Computed values

Calculations on BaMnRuAs₂ (space group I4̄m2, No. 119) with r²SCAN yield a N(E_F) of 0.49 per eV per atom.
With r²SCAN, we obtain for CsBaHg₄ (space group P6/mmm, No. 191) a theoretical E_g of 0.0 eV.
With r²SCAN, we obtain for NbPd₇ (space group I4/mmm, No. 139) an average atomic basin volume of niobium from Bader analysis of 12.4 Å³ and an average atomic basin volume of palladium from Bader analysis of 15.5 Å³.
Calculations on Ag2AuF6 (space group P21/c) with r²SCAN yield a Drude plasma frequency of 0.44 eV, a Fermi velocity v_F (rms) of 0.98 ×10⁵ m/s, a ρλ of 267 ×10⁻¹⁶ Ω m², a minimum plasma frequency of 0.17 eV, a maximum plasma frequency of 0.53 eV and a best-axis ρλ of 189 ×10⁻¹⁶ Ω m².
Calculations on K₂Tl₃NpO₆ (space group C2/m, No. 12) with r²SCAN yield an energy above the convex hull of 59 meV/atom, a cohesive energy of 4.27 eV/atom, a mass density of 7.41 g/cm3 and a spin-orbit-corrected formation energy per atom of -1.818 eV/atom.
With r²SCAN, we obtain for FeSn₃ (space group Cmce, No. 64) a local magnetic moment on Fe of 2.48 μ_B.
Calculations on MoRh7 (space group Fm-3m) with r²SCAN yield an Im ε_inter at ħω = 0.5 eV of 137, an Im ε_inter at ħω = 0.75 eV of 126, an Im ε_inter at ħω = 1 eV of 118, an Im ε_inter at ħω = 1.25 eV of 91, an Im ε_inter at ħω = 1.5 eV of 56 and an Im ε_inter at ħω = 2 eV of 39.
With r²SCAN, we obtain for Mn₅Ru₃ (space group Cmmm, No. 65) a bulk resistivity times mean free path along the axis where the product is largest of 17.1 ×10⁻¹⁶ Ω m² and a spin polarization of the current of -2 %.
With r²SCAN, we obtain for ZrTaCo2Ir2Zn2 (space group P-4m2) a 5d orbital population per Ir atom (occupied states) of 8.1, a band center ε_5d − E_F of occupied Ir states of -3.12 eV, a 3d orbital population per Zn atom (occupied states) of 9.9 and a band center ε_3d − E_F of occupied Zn states of -7.07 eV.
With r²SCAN, we obtain for Hf₂MnAl (space group P4/mmm, No. 123) a net spin moment of 0.0 μB/atom.
With r²SCAN, we obtain for Pt₂GeSi₂ (space group P2₁/m, No. 11) a V_zz(Ge) of 9.48 ×10²¹ V/m², an EFG asymmetry parameter η at the Ge site of 0.63, a Ge NQCC (absolute value) of 44.9 MHz and a highest-frequency Ge NQR line of 7.24 MHz.
With HSE, we obtain for NaNpW₂O₈ (space group I4̄, No. 82) a theoretical E_g of 2.4 eV.
With r²SCAN, we obtain for KAmW₂O₈ (space group C2/m, No. 12) a V_zz(K) of -1.64 ×10²¹ V/m², an EFG asymmetry parameter η at the K site of 0.92, a K NQCC (absolute value) of 2.39 MHz and a highest-frequency K NQR line of 1.35 MHz.
Calculations on Hf3SbS8 (space group R-3m) with r²SCAN+rVV10 yield an Im ε_inter at ħω = 0.5 eV of 0.00, an Im ε_inter at ħω = 0.75 eV of 0.06, an Im ε_inter at ħω = 1 eV of 0.38, an Im ε_inter at ħω = 1.25 eV of 0.74, an Im ε_inter at ħω = 1.5 eV of 1.5 and an Im ε_inter at ħω = 2 eV of 3.1.
With r²SCAN, we obtain for Nb₄VW₃ (space group Pmmn, No. 59) a DOS(E_F) (with SOC) of 0.89 per eV per atom and a SOC-corrected cohesive energy of 6.61 eV/atom.
With r²SCAN, we obtain for Y2Cu2In (space group P4/mbm) a 5p orbital population per In atom (occupied states) of 2.6 and a band center ε_5p − E_F of occupied In states of -2.09 eV.
With r²SCAN, we obtain for SrCo₂Zn₃ (space group P6/mmm, No. 191) a V_zz(Sr) of 13.4 ×10²¹ V/m², an EFG asymmetry parameter η at the Sr site of 0.05, a Sr NQCC (absolute value) of 99.1 MHz, a highest-frequency Sr NQR line of 16.5 MHz, a V_zz(Co) of 1.23 ×10²¹ V/m² and an EFG asymmetry parameter η at the Co site of 0.30.
With r²SCAN+U, we obtain for SrBiFeO₄ (space group P2₁/m, No. 11) a paramagnetic Curie–Weiss temperature of -27 K.
Calculations on Ca₄AsCl₅ (space group C2/m, No. 12) with r²SCAN+rVV10 yield an average volume per atom of 27 Å3/atom.
With r²SCAN, we obtain for Ca₃AuAl₃ (space group C2/m, No. 12) an Im ε_inter at ħω = 0.5 eV of 54, an Im ε_inter at ħω = 0.75 eV of 38, an Im ε_inter at ħω = 1 eV of 28, an Im ε_inter at ħω = 1.25 eV of 22, an Im ε_inter at ħω = 1.5 eV of 24 and an Im ε_inter at ħω = 2 eV of 14.
Calculations on MgCdTe2 (space group R3m) with GW (G₀W₀@r²SCAN) yield a theoretical min. direct gap of 2.67 eV, a quasiparticle residue at the top of the valence band of 0.78, a renormalisation factor Z at the conduction-band minimum of 0.80, a theoretical band gap with SOC of 2.41 eV and a theoretical direct band gap with SOC of 2.41 eV.
Calculations on MgMn₃Ru₃As₄ (space group P6̄m2, No. 187) with r²SCAN yield a local magnetic moment on Mn of 3.52 μ_B and a local magnetic moment on Ru of -0.14 μ_B.
Calculations on Li₂FeIn(P₂O₇)₂ (space group P1, No. 1) with r²SCAN+U yield a maximum spin moment within an atomic sphere of 4.05 μ_B.
Calculations on AgZn₃ (space group Imm2, No. 44) with r²SCAN yield a partial DOS of Ag 4d states at E_F per eV and Ag atom of 0.030 and a partial DOS of Zn 3d states at E_F per eV and Zn atom of 0.004.